Calculated properties

fcc Cu(100) capped with a thin melt-quenched Ru layer, layer loading 30 atoms per square nanometre, mean of 2 model structures, 102 Å² cell in plane / PBEsol + Boltzmann transport (remark: the same calculation in r2SCAN missed its lab check; a learned potential made the layer; so thin a layer can crystallize, which makes the result depend on the cell) / 1 - p (0 for a specular surface) 0.919 / surface-scattering contribution to the resistivity–thickness product per surface, thick-film limit 10.54 μΩ cm nm
Ti-adsorbed bcc W(100), 1 Ti atom per simulation cell, surface area per cell: 161 Å² / PBEsol + Boltzmann transport (remark: the same calculation in r2SCAN missed its lab check; the bare face reconstructs in this cell) / 1 - p (0 for a specular surface) 0.657 / surface-scattering contribution to the resistivity–thickness product per surface, thick-film limit 11.38 μΩ cm nm / defect cross-section for diffuse scattering 28.6 Å² / added resistivity × thickness versus the clean surface, scaled to one defect per nm² 4.94 μΩ cm nm
hcp Ru(10-11) with a flat, clean surface, cut with its top layer 0.34 Å above the next, primitive surface cell / LAK + Boltzmann transport (remark: the same calculation in r2SCAN missed its lab check) / 1 - p (0 for a specular surface) 0.521 / dρ/d(1/t) per surface in the thick-film limit, averaged over transport directions 4.68 μΩ cm nm / one surface's contribution to (ρ − ρ<sub>0</sub>)d in a thick film with current along [1-210] 4.00 μΩ cm nm / one surface's contribution to (ρ − ρ<sub>0</sub>)d in a thick film with current along [10-1-2] 5.36 μΩ cm nm / degree of diffuse electron scattering 1 - p without relaxation (0 when purely specular) 0.525 / excess resistivity × film thickness per surface, thick-film limit, assuming completely diffuse surface scattering 8.99 μΩ cm nm
face-centered cubic Cu(100) with randomly deposited, annealed O at an areal density of 7.8 atoms/nm², configurational average (2 samples), supercell area A = 102 Å² / r2SCAN + Boltzmann transport (remark: this method missed its lab check) / 1 - p (0 for a specular surface) 0.770 / surface-scattering contribution to the resistivity–thickness product per surface, thick-film limit 8.79 μΩ cm nm
D022 Al3Hf(112) with one adsorbed N atom per cell, 116 Å² surface cell / PBEsol + Boltzmann transport (remark: the same calculation in r2SCAN missed its lab check on pure metals) / 1 - p (0 for a specular surface) 0.895 / dρ/d(1/t) per surface in the thick-film limit, averaged over transport directions 23.65 μΩ cm nm / one surface's contribution to (ρ − ρ<sub>0</sub>)d in a thick film with current along [11-1] 29.92 μΩ cm nm / one surface's contribution to (ρ − ρ<sub>0</sub>)d in a thick film with current along [1-10] 17.41 μΩ cm nm / defect cross-section for diffuse scattering 21.1 Å² / added resistivity × thickness versus the clean surface, scaled to one defect per nm² 5.57 μΩ cm nm
Si-terminated C54 TiSi2(010) with 16.0 O atoms per nm², deposited at random and annealed, mean of 2 samples, cut with its top layer 0.72 Å above the next (Ti) layer, 163 Å² surface cell, with a the shortest axis and c the longest / r2SCAN + Boltzmann transport (remark: this method missed its lab check on pure metals; the bare face reconstructs in this cell) / 1 - p (0 for a specular surface) 0.776 / dρ/d(1/t) per surface in the thick-film limit, averaged over transport directions 15.02 μΩ cm nm / one surface's contribution to (ρ − ρ<sub>0</sub>)d in a thick film with current along [100] 14.70 μΩ cm nm / one surface's contribution to (ρ − ρ<sub>0</sub>)d in a thick film with current along [001] 15.33 μΩ cm nm
Al-terminated L12 Al3Zr(100) with a flat, clean surface, (1×1) surface cell / PBEsol + Boltzmann transport (remark: the same calculation in r2SCAN missed its lab check on pure metals) / 1 - p (0 for a specular surface) 0.191 / surface-scattering contribution to the resistivity–thickness product per surface, thick-film limit 3.45 μΩ cm nm / degree of diffuse electron scattering 1 - p without relaxation (0 when purely specular) 0.195 / excess resistivity × film thickness per surface, thick-film limit, assuming completely diffuse surface scattering 18.07 μΩ cm nm
fcc Al(111) under a thin melt-quenched Si3N4 layer, layer of 51 atoms per nm², mean of 2 samples, 111 Å² surface cell / PBEsol + Boltzmann transport (remark: the same calculation in r2SCAN missed its lab check; a learned potential made the layer) / 1 - p (0 for a specular surface) 0.917 / surface-scattering contribution to the resistivity–thickness product per surface, thick-film limit 8.18 μΩ cm nm
Al-terminated θ-CuAl2(110) with 16.0 O atoms per nm², deposited at random and annealed, mean of 2 samples, cut with its top layer 1.35 Å above the next (Al) layer, termination variant 1, 163 Å² surface cell / r2SCAN + Boltzmann transport (remark: this method missed its lab check on pure metals) / 1 - p (0 for a specular surface) 0.708 / dρ/d(1/t) per surface in the thick-film limit, averaged over transport directions 9.27 μΩ cm nm / one surface's contribution to (ρ − ρ<sub>0</sub>)d in a thick film with current along [001] 9.03 μΩ cm nm / one surface's contribution to (ρ − ρ<sub>0</sub>)d in a thick film with current along [1-10] 9.49 μΩ cm nm
Si-terminated fluorite CoSi2(100) with 8.0 O atoms per nm², deposited at random and annealed, mean of 2 samples, 113 Å² surface cell / LAK + Boltzmann transport (remark: the same calculation in r2SCAN missed its lab check on pure metals; the bare face reconstructs in this cell) / 1 - p (0 for a specular surface) 0.753 / surface-scattering contribution to the resistivity–thickness product per surface, thick-film limit 12.26 μΩ cm nm
face-centered cubic Rh(100) with randomly deposited, annealed O at an areal density of 4.3 atoms/nm², configurational average (2 samples), supercell area A = 116 Å² / r2SCAN + Boltzmann transport (remark: this method missed its lab check; the samples are probably one ordered structure) / 1 - p (0 for a specular surface) 0.971 / surface-scattering contribution to the resistivity–thickness product per surface, thick-film limit 6.47 μΩ cm nm
NiSi(010) (MnP structure type) with a single Cl atom adsorbed per surface supercell, surface area per cell: 114 Å² / r2SCAN + Boltzmann transport (remark: this method missed its lab check on pure metals) / 1 - p (0 for a specular surface) 0.582 / dρ/d(1/t) per surface in the thick-film limit, averaged over transport directions 12.63 μΩ cm nm / one surface's contribution to (ρ − ρ<sub>0</sub>)d in a thick film with current along [100] 9.41 μΩ cm nm / one surface's contribution to (ρ − ρ<sub>0</sub>)d in a thick film with current along [001] 15.84 μΩ cm nm / defect cross-section for diffuse scattering 21.6 Å² / added resistivity × thickness versus the clean surface, scaled to one defect per nm² 4.67 μΩ cm nm